First-principles data

InGaZnO4 in the amorphous state, O atom (bonded to 1 In, 1 Ga and 2 Zn at 1.93 to 2.15 Å), pristine structure from quench run 3
functional: LAK on r²SCAN geometries
remark: such values missed their lab check; a learned potential made the glass
¹⁷O C_Q: 2.56 MHz

amorphous In-Ga mixed oxide with a molar In-to-Ga ratio of 1:2, O atom (bonded to 2 In and 2 Ga; 2.76 Å from the defect) at interstitial H (charge -1; as H on metal; nearest metals In at 1.8 Å, Ga at 1.9 Å, Ga at 3.2 Å, In at 3.3 Å and Ga at 3.7 Å)
functional: DFT (r2SCAN)
remark: such values missed their lab check; a learned potential made the glass; usually not the lowest form at this charge
¹⁷O C_Q: -2.09 MHz
EFG tensor asymmetry: 0.31

amorphous In-Zn mixed oxide with a molar In-to-Zn ratio of 1:5, O atom (bonded to 4 Zn at 1.92 to 2.12 Å) (the lower in coupling of 2 such), pristine structure from quench run 1
functional: LAK on r²SCAN geometries
remark: such values missed their lab check; a learned potential made the glass
¹⁷O C_Q: -1.59 MHz

amorphous Ga-Zn mixed oxide with a molar Ga-to-Zn ratio of 1:2, O atom (bonded to 4 Zn; 3.82 Å from the defect) at an O vacancy holding two H (charge +2; as one H on metal and a hydroxyl; the missing O was bonded to 2 Ga and 1 Zn; nearest metals Ga at 1.8 Å, Ga at 1.9 Å, Zn at 2.3 Å, Zn at 2.7 Å and Zn at 3.6 Å)
functional: DFT (r2SCAN)
remark: such values missed their lab check; a learned potential made the glass; the sign means little, as η is near 1
¹⁷O C_Q: -2.80 MHz
EFG tensor asymmetry: 0.90

non-crystalline In–Ga–Zn oxide with [In]:[Ga]:[Zn] = 1:3:6, O atom (bonded to 1 Ga and 3 Zn; 2.64 Å from the defect) at an O vacancy holding one H (charge +1; as H on metal; the missing O was bonded to 2 Ga and 2 Zn; nearest metals Ga at 1.9 Å, Zn at 2.1 Å, Zn at 2.5 Å, Ga at 3.0 Å and Zn at 3.1 Å)
functional: HSE06 on r²SCAN geometries
remark: such values missed their lab check; a learned potential made the glass; the sign means little, as η is near 1
¹⁷O C_Q: -3.20 MHz

amorphous Ga2O3, O atom (bonded to 3 Ga; 2.68 Å from the defect) at an O vacancy (charge +2; the missing O was bonded to 3 Ga; nearest metals Ga at 2.2 Å, Ga at 2.3 Å, Ga at 2.7 Å, Ga at 3.3 Å and Ga at 3.8 Å)
functional: LAK on r²SCAN geometries
remark: such values missed their lab check; a learned potential made the glass
¹⁷O C_Q: 5.10 MHz

non-crystalline In–Ga–Zn oxide with [In]:[Ga]:[Zn] = 1:3:2, O atom (bonded to 1 In and 2 Ga; 2.88 Å from the defect) at interstitial H (charge -1; as H on metal; nearest metals Zn at 1.9 Å, In at 1.9 Å, Ga at 2.6 Å, In at 2.8 Å and Zn at 2.8 Å)
functional: DFT (r2SCAN)
remark: such values missed their lab check; a learned potential made the glass; usually not the lowest form at this charge; includes a lasting rearrangement of the glass
¹⁷O C_Q: 4.45 MHz
EFG tensor asymmetry: 0.36

non-crystalline In–Ga–Zn oxide with [In]:[Ga]:[Zn] = 5:1:6, O atom (bonded to 3 In and 1 Zn at 1.97 to 2.18 Å), pristine structure from quench run 3
functional: DFT (r2SCAN)
remark: such values missed their lab check; a learned potential made the glass; the sign means little, as η is near 1
¹⁷O C_Q: 1.45 MHz
EFG tensor asymmetry: 1